Calculated properties

formula  space group  functional  cell volume per atom [Å³/atom]
TiNbNi2Al4  Pmm2, no. 25  PBE  14.7